Ruddlesden-Popper barium orthoplumbate / PBE+D3 (remark: doubtful: it includes the strain energy of another functional's geometry) / E_form -2.05 eV/atom
rutile magnesium fluoride [P4₂/mnm, tetragonal] / LDA (remark: doubtful: it includes the strain energy of another functional's geometry) / E_form -3.83 eV/atom [measured: formation enthalpy -1113 kJ/mol (298 K)]
Cd₃Nb [Pm3̄m, cubic] / PBEsol / E_form 0.10 eV/atom
AgNa₄Cl₃Br₂ [Immm, orthorhombic] / PBE+D3(BJ) (remark: doubtful: it includes the strain energy of another functional's geometry) / E_form -1.59 eV/atom
Zn₂HgCd₂S₅ [R3m, rhombohedral] / LDA (remark: doubtful: it includes the strain energy of another functional's geometry) / E_form -0.65 eV/atom
AuTl2 [I4/mcm] / LAK (remark: doubtful: it includes the strain energy of another functional's geometry) / E_form 0.00 eV/atom
HfSnS2Se2 [Pm], sheet, 1 layer / r²SCAN+rVV10 (remark: doubtful: it includes the strain energy of another functional's geometry) / E_form -0.98 eV/atom
BiLiCl₂Br₂ [Cmmm, orthorhombic], ultrathin sheet, 1 layer thick / PBEsol+D3(BJ) / E_form -1.21 eV/atom
ordered InSe₀.₅S₀.₅ [C2/m, monoclinic] / LDA (remark: doubtful: it includes the strain energy of another functional's geometry) / E_form -0.53 eV/atom
GaIn₂AlPAs₃ [Pm, monoclinic] / PET-OMat-S (machine-learned potential) / E_form -0.32 eV/atom
MoReCr₂O₁₂ [Pm, monoclinic] / r²SCAN+rVV10 (remark: doubtful: it includes the strain energy of another functional's geometry) / E_form -1.65 eV/atom
ordered Sc₀.₅In₀.₅N [C2/m, monoclinic] / MACE-MPA-0 (machine-learned potential) / E_form -0.83 eV/atom
Co₂RhRu₂ [R3m, rhombohedral] / PBEsol / E_form 0.16 eV/atom
BaNi2As2 [C2/m] / PBE / E_form -0.66 eV/atom
Ta3Pb3Se4S2 [P321] / PET-OMat-S (machine-learned potential) / E_form -0.73 eV/atom
MoNbSe₄ [Pmma, orthorhombic], ultrathin sheet, 1 layer thick / LDA (remark: doubtful: it includes the strain energy of another functional's geometry) / E_form -0.73 eV/atom
MgZn2O3 [Cmc21] / SevenNet-0+D3(BJ) (machine-learned potential) / E_form -1.90 eV/atom
In₂NiO₄ spinel / PBEsol / E_form -1.24 eV/atom
AlCu₂Ag₂ [R3m, rhombohedral] / PBEsol / E_form 0.02 eV/atom
Ga₂CO [P3m1, trigonal] / BLYP (remark: doubtful: it includes the strain energy of another functional's geometry) / E_form -0.50 eV/atom
Si5C2Ge3 [I-4m2] / optB88-vdW (remark: doubtful: it includes the strain energy of another functional's geometry) / E_form 0.29 eV/atom
GaB₂N₃ [Imm2, orthorhombic] / LDA (remark: doubtful: it includes the strain energy of another functional's geometry) / E_form -1.14 eV/atom
SnMnCu₂ [Cmcm, orthorhombic] / PBEsol / E_form 0.06 eV/atom
InGaAlAs3 [Imm2] / PBE+D3 (remark: doubtful: it includes the strain energy of another functional's geometry) / E_form -0.34 eV/atom